Calculated properties

InAl3Sb4 [I-42m], -2% biaxial strain in the (100) plane by DFT-HSE06 -> computed bandgap energy 1.54 eV